DFT results

According to DFT (r2SCAN), hexagonal AsMnRh (#189) has a S11 + S12 at 0 K of 4.10 1/TPa, a S13 at 0 K of -2.10 1/TPa and a S33 at 0 K of 7.21 1/TPa.
At the DFT (r2SCAN) level, ScAlO3 perovskite (Pnma) shows a S11 at 0 K of 2.79 1/TPa, a S22 at 0 K of 4.28 1/TPa, a S33 at 0 K of 3.00 1/TPa, a S12 at 0 K of -1.17 1/TPa, a S13 at 0 K of -0.53 1/TPa and a S23 at 0 K of -1.06 1/TPa.
According to r2SCAN+U, rhombohedral CrLaO3 (#167) has a S11 + S12 at 0 K of 2.72 1/TPa, a S13 at 0 K of -1.03 1/TPa and a S33 at 0 K of 4.05 1/TPa.
According to DFT (r2SCAN), tetragonal ordered Sn0.75Ge0.25 (#115) has a S11 + S12 at 0 K of 13.0 1/TPa, a S13 at 0 K of -5.85 1/TPa and a S33 at 0 K of 18.7 1/TPa.
At the DFT (r2SCAN) level, Ba3V2O8 (R-3m) shows a S11 + S12 at 0 K of 8.01 1/TPa, a S13 at 0 K of -2.72 1/TPa and a S33 at 0 K of 8.06 1/TPa.
According to r2SCAN+rVV10, tetragonal BiSr2 (#139) has a S11 + S12 at 0 K of 17.7 1/TPa, a S13 at 0 K of -3.19 1/TPa and a S33 at 0 K of 14.2 1/TPa.
At the r2SCAN+U level, trirutile O6Ta2V shows a S11 + S12 at 0 K of 2.84 1/TPa, a S13 at 0 K of -1.03 1/TPa and a S33 at 0 K of 3.36 1/TPa.
According to DFT (r2SCAN), Ca2CuO3 (Immm) has a S11 at 0 K of 5.62 1/TPa, a S22 at 0 K of 4.63 1/TPa, a S33 at 0 K of 4.88 1/TPa, a S12 at 0 K of -0.38 1/TPa, a S13 at 0 K of -0.84 1/TPa and a S23 at 0 K of -2.05 1/TPa.
At the DFT (r2SCAN) level, rhombohedral β-CCuNS shows a S11 + S12 at 0 K of 12.9 1/TPa, a S13 at 0 K of -2.01 1/TPa and a S33 at 0 K of 5.19 1/TPa.
According to r2SCAN+rVV10, 1T-RhTe2 has a S11 + S12 at 0 K of 7.37 1/TPa, a S13 at 0 K of -4.27 1/TPa and a S33 at 0 K of 21.4 1/TPa.